First-principles data

MgLuAlO<sub>4</sub> (space group Imma) (uniaxial [010] strain of +1%) was studied in TM, where its calculated direct band gap equals 2.993 eV.

TiMoS<sub>2</sub>Te<sub>2</sub> (space group P3m1) was studied in r²SCAN+rVV10 (remark: doubtful: the gap is so narrow that the bands may be crossed or inverted), where its calculated direct band gap equals 0.666 eV.

Measurements on unstrained Zr3N4 (cubic (c-Zr3N4), I-43d) find a band gap of 1.6 eV. Within HSE06, c-Zr<sub>3</sub>N<sub>4</sub> (biaxial ε<sub>∥</sub> = +1%, (110) plane) is found to have a calculated direct band gap of 1.526 eV, an energy relative to the unstrained structure of 2.687 meV atom⁻¹ and a mean in-plane stress σ<sub>∥</sub> (positive = tensile) of 3.766 GPa.

In<sub>2</sub>Al<sub>2</sub>PAs<sub>3</sub> (space group P-4m2) (same cell size and shape as In<sub>2</sub>Al<sub>2</sub>PSb<sub>3</sub>) was studied in HSE06, where its calculated direct band gap equals 0.510 eV.